{"formula": "cubic NbTa₃C₄", "sg": "Pm3̄m, #221", "case": "+0.8% (001) biaxial strain", "xc": "SevenNet-l3i5 (machine-learned potential)", "volume per atom [Å^3/atom]": 11.4}
{"formula": "monoclinic Ga₃In₃As₅Sb", "sg": "Cm, #8", "case": "ε_[010] = +0.75%, uniaxial", "xc": "GFN1-xTB (tight binding)", "elastic strain energy [meV/atom]": 0.210, "σ_uniaxial (tensile > 0) [GPa]": 0.363}